Calculated properties

cubic Ag5La [F-43m] | GGA-PBEsol | formation energy -0.19 eV per atom
orthorhombic Se [C2221] | HSE06+D3 | highest zone-centre vibration of the computed cell 303.6 cm⁻¹
rhombohedral Zn4MgSe3Te2 [R3m], under biaxial strain of -2% in the (0001) plane | GGA-PBEsol | energy relative to the unstrained cell 6.805 meV/atom | mean in-plane stress, positive in tension -2.205 GPa
cubic Cd3Nb [Pm-3m], in the NbIr3 lattice | r²SCAN | electron-phonon coupling constant λ 0.099 | electrons' mean free path at 300 K 30.07 nm